Task: estimate the SevenNet-0 (machine-learned potential) result for ScPd2In7 [I4/mmm, #139].
Answer: elastic constant C44 7.09 GPa, Poisson's ratio (Voigt–Reuss–Hill average) 0.436, polycrystalline longitudinal elastic wave velocity v_l 3.100 km s⁻¹, aggregate shear-wave velocity V_S 1.046 km s⁻¹ and θ_D from the mean sound velocity 124.7 K